Formula; Symmetry; System; Theory; Remark; Result
InB2Sb3; Imm2, orthorhombic; -; PET-OMat-S (machine-learned potential); without LO-TO splitting; top zone-centre optical mode 529 1/cm
La2Zn5Ga3; P-4m2, tetragonal; -; HSE06 hybrid DFT; -; lowest zone-center optical phonon frequency (negative if imaginary) 54.76 1/cm
WV2SnS8; P2/m, monoclinic; -; rVV10; without LO-TO splitting; top zone-centre optical mode 352 1/cm
TiRuNi3Al3; Amm2, orthorhombic; -; SevenNet-l3i5 (machine-learned potential); -; K_0 157 GPa
ordered GaP0.5As0.5; P4/mmm, tetragonal; -; PET-MAD-S 1.6 (machine-learned potential); -; formation energy -0.01 eV/atom
Cd3CaO4; Cmmm; -0.5% biaxial strain in the (001) plane; HSE06 hybrid DFT; -; computed band gap 1.55 eV
Al4NP2Sb; Amm2, orthorhombic; +4.5% shear deformation between [010] and [001]; HSE06 hybrid DFT; -; DOS near E_F (about ±0.2 eV) 0.077 states/eV per atom
Pb2NaCuS2F2; P-4m2; -; r2SCAN meta-GGA; doubtful; directionally averaged hole effective mass (harmonic mean) 1.323 m0
BiSO; I4/mmm, tetragonal; -; HLE17; -; directionally averaged hole effective mass (harmonic mean) 0.449 m0
Cd4SSe2Te; I-42m; -; GGA-PBEsol; without LO-TO splitting; top zone-centre optical mode 266 1/cm
SrCaMg2Zn2Ge4; C222, orthorhombic; -; WC; doubtful; DOS near E_F (about ±0.2 eV) 0.311 states/eV per atom
CF2OS; P21/c; -; vdW-DF2; -; computed smallest direct gap 2.780 eV